FeLiP (No. 129); r²SCAN; N(E) within ~0.2 eV of EF 0.481 states/eV per atom
GeSb2S2Te2 (No. 160); rev-vdW-DF2; atomic volume 26.3 Å³ per atom
RuCoSn8 (I-4c2); vdW-DF-cx; N(E) within ~0.4 eV of EF 0.462 states/eV per atom
SrCaNF (No. 160); SevenNet-0 (machine-learned potential); formation energy per atom -1.96 eV atom⁻¹